Simulation summary

- GaSn3I5BrCl3 (P-3): HSE06+D3 ΔE_f -0.76 eV/atom